Computed values

DFT (PBEsol) run on perovskite CaTiO3 with 2 K for Ca and 2 Ta for Ti per 8 formula units, disorder modeled by one quasirandom supercell at zero stress (remark: not checked against measurements; the perovskite cell's tilts and polarity may come from its cation order) finished: energy relative to 0.75 perovskite CaTiO3 + 0.25 perovskite KTaO3 = 110.0 meV per formula unit